First-principles data

* La2PoTe (space group P4/mmm): LDA (remark: doubtful: it includes the strain energy of another functional's geometry) E_mix (ref. LaPo and LaTe, both Fm-3m) 7.931 meV/atom